Simulation summary

When the polar dissociation of an isolated WO(OH)2 molecule to W(OH)2⁺ and O⁻ by electron impact is calculated with B2GP-PLYP-D3(BJ)//ωB97X-D3(BJ) (remark: not checked against measurements), the 0 K thermochemical limit for the reaction is 13.35 eV. When Pt(acac) adsorbed on Pt(111) (acac: acetylacetonate) is calculated with rev-vdW-DF2, the Bader charge on the adsorbate (net) is 0.17 e, the change in work function due to adsorption of one adsorbate per 1.29 nm² is -1.03 eV and the highest unscaled harmonic adsorbate frequency ω_max is 3115 cm-1. When NiB (space group Cmcm) ((010) single crystal, in-plane transport perpendicular to [100], fully diffuse surface scattering (p = 0)) is calculated with r²SCAN + a Boltzmann size-effect model (remark: not checked against measurements; its bulk resistivity comes from a calculation that missed its lab check), the electrical resistivity as a 5 nm thin film at 295 K is 17.5 μΩ cm, the electrical resistivity as a 10 nm thin film at 295 K is 12.9 μΩ cm and the electrical resistivity as a 20 nm thin film at 295 K is 10.4 μΩ cm. We ran HSE06 on r²SCAN+rVV10 geometries on layered hexagonal phase of GaN with a boron cation fraction of 16.7%, constrained to stay flat (σ = 0, single SQS configuration, Ga40B8N48) (remark: not checked against measurements) and found that its valence band edge relative to the wurtzite VBM, with levels aligned at the anions is 0.26 eV and its shift of the conduction band minimum from its wurtzite-phase value, referenced to the anions is -0.40 eV. We ran r2SCAN on P in place of an interfacial Al atom in the Al3Sc(111)/Ru(0001) coincidence cell (one solute atom per 0.87 nm², with Ru strained 2.7% and 2.7% to fit a 3:13 surface-cell match at 16.1° rotation) (remark: not checked against measurements; an idealized interface, with no sites tried inside the Ru; the conductor would break within itself first) and found that its free-surface segregation energy from a substitutional site in bulk Al3Sc (negative if bound), solute on the Al3Sc fracture surface is -1.25 eV. We ran RPBE + a Boltzmann size-effect model on L21 Cu2HfAl (grain-boundary-free, perfectly rough surfaces (p = 0), orientationally averaged) (remark: not checked against measurements; its bulk resistivity comes from a calculation that missed its lab check) and found that its electrical resistivity as a 5 nm thin film at 295 K is 25.3 μΩ cm, its electrical resistivity as a 10 nm thin film at 295 K is 19.4 μΩ cm, its electrical resistivity as a 20 nm thin film at 295 K is 16.3 μΩ cm and its electrical resistivity as a 50 nm thin film at 295 K is 14.5 μΩ cm. We ran HSE06 on r²SCAN geometries on an O atom (bonded to 2 Ga and 1 Zn at 1.83 to 1.97 Å) in amorphous Ga-Zn mixed oxide with a molar Ga-to-Zn ratio of 1:2 (pristine structure from quench run 2) (remark: such values missed their lab check; a learned potential made the glass) and found that its oxygen-17 quadrupolar coupling C_Q is 4.14 MHz. We ran r²SCAN-D4//ωB97X-D3(BJ) on gaseous Mo(CO)(CNMe) (name: carbonyl(methyl isocyanide)molybdenum) (remark: the singlet is spin-contaminated, so the true gap is probably about twice this; a ground state's spin is unsure) and found that its ΔE_elec(singlet − triplet) is 0.18 eV.